DFT results

aminated monoclinic HfO2(001) slab with 3.8 NH2 and 3.8 OH per nm², both in bridge sites, surface Hf atom (bonded to 6 O; 1.7 Å below the adsorbate-free surface's top heavy atom) beside reacted SiMe3Cl (split into C3H9Si (on N) and Cl (on Hf)), adsorbate coverage of 0.95 per nm²
functional: HSE06 ΔSCF on r²SCAN+rVV10 geometries
remark: its lab check passed, but had no case like this; the surface is metastable, as it has a lower form; other products may be lower; less sure for a transition metal in a compound
Hf 4f7/2 binding energy shift relative to the substrate peak: 0.07 eV

reaction of [Ru(H2O)6]³⁺ with C3H4N2 in water to yield [Ru(C3H4N2)(H2O)5]³⁺ and H2O, ligand, in any protonation state: pyrazole
functional: PBE0-D3(BJ)/SMD//B3LYP-D4 with 12 explicit outer waters
remark: the same calculation in ωB97M-V/SMD missed its lab check; the method's mean absolute error on like measurements is 2.2 log units
base-10 logarithm of the binding constant K at 25 °C: 8.0

monoclinic P21/c Hf0.5Zr0.5O2 with 12.5% cation-site Tb doping and 3.12% of O sites vacant for charge compensation, cell and ions relaxed to zero stress, single Hf14Zr14Tb4O62 SQS cell
functional: r2SCAN
remark: not checked against measurements
ε_∞ (mean): 4.58

As_2O≡Ga• near Al2O3 on cation-terminated In0.5Ga0.5As(001), 0.5 Å into the In0.5Ga0.5As from interface 2, the lower cation-terminated (001) face of In0.5Ga0.5As against Al2O3, total charge +1, reaction: Ga-H + H on an anion → bare Ga + H2
functional: HISS
remark: one path at one site in one model; not checked against measurements
E_a,fwd: 1.06 eV
energy of the transition state relative to the final state: 0.34 eV
E_FS − E_IS: 0.72 eV

monoclinic Ga2O3, N_i defect, lowest formation energy configuration for each q
functional: DD-r²SCAN
remark: not checked against measurements
relaxation volume of the defect with charge -1, electron chemical potential at the VBM: 8.8 Å³
relaxation volume for q = -1, E_F at the CBM: 1.6 Å³
slope of defect formation energy vs. (001) biaxial tensile strain, charge state -1, Fermi level at VBM: -82 meV/%
linear coefficient of E_f(ε) for uniaxial stress in the [100] direction, ε > 0 in tension, charge state -1, ε_F at the VBM: 11 meV/%

SiH4 adsorbed on bare Re(0001), coverage 0.95 per nm², intact
functional: r²SCAN+rVV10
remark: partly dissociated, with a bond stretched by over 18%
surface deformation energy: 0.20 eV
adsorbate deformation energy: 2.14 eV
interaction energy (E_int) of the distorted fragments, adsorbate and surface: -5.47 eV
nonlocal correlation contribution to the adsorption energy (dispersion): -0.32 eV
ΔE_ZPE on adsorption: -0.01 eV
highest harmonic ν̃ of the adsorbate: 2229 cm^-1

Si(111), with one H on each top Si atom, then modified (added HCl: 1.7 per nm²), recoil ejection of SiH2 from the surface, kick along the outward normal to the group SiH2 as a whole, which has 2 Si-Si bonds to the surface and whose Si lies 0.93 Å below the highest atom, 1.15 nm² cell at 0 K
functional: RPBE on r²SCAN geometries
remark: the same calculation in r2SCAN missed its lab check on differences between elements' cohesive energies
energy to remove a neutral SiH2 fragment to infinity without any relaxation: 4.34 eV

gaseous Ga(OSiH3), name: (siloxo)gallium
functional: r²SCAN-D4//ωB97X-D3(BJ)
remark: not checked against measurements; more diffuse functions might bind the anion more; the ion is at best metastable
adiabatic EA: 0.14 eV
vertical electron detachment energy of the anion: 0.33 eV

α-quartz SiO2(0001) with a silanol number of 9.7 OH/nm² (all geminal), etch step (*O)2SiF2 + PF5(g) → (*O)SiF3 + *OPF4 (PF5 breaking the Si-O back bond), lateral cell size: 1.44 nm²
functional: transition-state theory on HSE06-D3(BJ)//r²SCAN+rVV10
remark: r2SCAN+rVV10 missed its lab check on barriers
log10 of the forward rate per vacant site (s⁻¹) from the gas at a reactant partial pressure of 1 Torr and 25 °C: -48.9
log10 of the forward rate per vacant site (s⁻¹) from the gas at a reactant partial pressure of 1 Torr and 250 °C: -28.3
log10 of the forward rate per vacant site (s⁻¹) from the gas at a reactant partial pressure of 1 Torr and 600 °C: -17.2
decadic logarithm of the barrier-crossing rate constant in s⁻¹ from the adsorbed state at 25 °C: -43.7
decadic logarithm of the barrier-crossing rate constant in s⁻¹ from the adsorbed state at 250 °C: -20.8
decadic logarithm of the barrier-crossing rate constant in s⁻¹ from the adsorbed state at 600 °C: -8.6

the gas-phase dissociative ionization e⁻ + CF2BrI → CF2I⁺ + Br + 2 e⁻
functional: B2GP-PLYP-D3(BJ)//ωB97X-D3(BJ)
remark: this method's mean absolute error is over its lab check's limit
thermochemical onset at 0 K: 10.69 eV

the gas-phase reaction Si(NMe2)4 → SiH(NMe2)3 + MeN=CH2
functional: r²SCAN-D4//PBE0-D3(BJ)
remark: not checked against measurements
single-step enthalpy barrier at 298 K: 314.7 kJ mol⁻¹

Cl-covered Si(001)-2×1, with one C atom just under the site, reaction H2(g) + Cl* → H* + HCl(g) (exchange with a surface group; the two bonds swap partners) at a surface Si atom, 2.36 nm² simulation cell
functional: r²SCAN+rVV10
remark: not checked against measurements
ΔE‡ (from the adsorbed state): 1.92 eV
transition-state energy relative to the separated reactants: 1.89 eV
reverse barrier height with respect to the products in their adsorbed state: 1.30 eV

low-density a-InGaZnO4 model with ρ = 4.75 g·cm⁻³, O atom (bonded to 2 In and 1 Ga; to 3 In and 1 Ga without the defect; 3.30 Å from the defect) at an O vacancy holding two H (charge +2; as one H on metal and a hydroxyl; the missing O was bonded to 2 In, 1 Ga and 1 Zn; nearest metals Zn at 2.0 Å, Ga at 2.1 Å, In at 2.6 Å, In at 2.7 Å and Ga at 3.3 Å)
functional: LAK on r²SCAN geometries
remark: such values missed their lab check; a learned potential made the glass
¹⁷O quadrupole coupling constant (C_Q): 2.15 MHz

gas-phase reaction BiH2(OMe) → BiH3 + HCHO
functional: r²SCAN-D4//PBE0-D3(BJ)
remark: not checked against measurements
ΔH_298K for the reaction: 89.2 kJ mol⁻¹

hexagonal Hf in P63/mmc, no. 194, (10-12) coherent twin boundary
functional: r2SCAN
remark: rough
expansion normal to the fault plane: -0.03 Å

clean (110) surface of tungsten, reaction Mo(MeCp)(CO)2(NO) → Mo(MeCp)(CO)(NO)* + CO* (Mo(MeCp)(CO)2(NO) = dicarbonyl(methylcyclopentadienyl)(nitrosyl)molybdenum), 1.13 nm² periodic slab model
functional: r²SCAN+rVV10
remark: this method missed its lab check on barriers; the adsorbed molecule has a nearly broken bond
barrier height measured from the adsorbed state: 0.46 eV